Simulation summary

Cd2HfO4 (Cmmm) by PBEsol => ΔH$_f$ -2.03 eV/atom